Sr2InTaO6 (P21/c), (10-1) surface, ending in O over O and O
functional: DFT-r2SCAN
filled surface states above valence top: 0.81 eV
empty surface states below conduction bottom: 0.95 eV
tensile surface stress averaged over directions: 1.2 N/m

Cu₅YBa₂S₆ (No. 12), (101̄) surface plane, top layer Cu, then 2 S
functional: DFT-r2SCAN
tensile surface stress averaged over directions: 0.1 N/m

cubic antiperovskite Ca₃GeO (No. 221), N-for-Ge substitution
functional: r2SCAN with HSE06 band edges
zero phonon line (hole capture at charge 0): 0.30 eV
relaxation energy (hole capture at charge 0): 0.33 eV

Ca4InGe4 (C2/c), (100) surface, ending in half a plane of In over Ca
functional: DFT-r2SCAN
outer atoms move out from slab middle (In): -0.30 Å